Sn3Zn3Se5Te (space group P3m1) by TASK → average electron effective mass 0.85 m₀
rhombohedral In2CdCs4Cl12 (space group R-3m, no. 166), in the unit cell of Cs4CdBi2Cl12 by r2SCAN meta-GGA → average electron effective mass 0.39 m₀